First-principles data

m-hafnia, Si_Hf–W_Hf complex, charge -2, spin 1, about C1 symmetry, nucleus: O with 1 Si at 1.67 Å, 1 Hf at 2.15 Å and 1 W at 2.15 Å, 2.15 Å from the atom with the most spin; DD-PBE0 on HSE06 geometries (remark: may be spin-contaminated); Fermi contact hyperfine coupling a_iso of ¹⁷O 27.0 MHz; ¹⁷O dipolar hyperfine coupling T (A∥ = a_iso + 2T) 5.65 MHz; CQ(¹⁷O) -3.62 MHz; net unpaired spin inside the atomic Voronoi polyhedron 0.023 electrons